crystal & symmetry & system & theory & remark & result \\
\hline
gaseous MoH(N(CH3)2)3 & - & - & ωB97X-D3(BJ) & - & dipole moment 2.11 D \\
cubic indium monophosphide & F4̄3m & interstitial H (Hᵢ), in the energetically most favorable arrangement on its migration route & r²SCAN & this method missed its lab check & lowest principal value of the elastic dipole (positive if it expands the crystal) (charge +1, Fermi level at the valence band top) 5.1 eV; middle principal value of the elastic dipole (positive if it expands the crystal) (charge +1, Fermi level at the valence band top) 5.1 eV; highest principal value of the elastic dipole (positive if it expands the crystal) (charge +1, Fermi level at the valence band top) 7.8 eV \\
Mo (molybdenum) & Im3̄m & unsupported (110) film with a thickness of 1.12 nm, made, 5 layers of atoms, upper face decorated with ordered nitrogen adatoms (7.1 nm⁻²), J ∥ [001], T = 300 K & r²SCAN & not checked against measurements & ballistic conductance per width (Fermi level shifted by -0.2 eV) 14.1 G₀/nm; ballistic conductance per width (Fermi level shifted by -0.1 eV) 13.7 G₀/nm; ballistic conductance per width (Fermi level shifted by +0.1 eV) 11.1 G₀/nm; ballistic conductance per width (Fermi level shifted by +0.2 eV) 12.1 G₀/nm \\
added Cu atom in a-ZnSnO₃ & - & averaged over the lowest-energy site in each cell & r²SCAN & not checked against measurements; a learned potential made the glass; charge or spin leaves the guest in some cells; a charge between them is left out, as it didn't stay on the guest; inside a band & transition level above valence band (+1/-1) 1.29 eV \\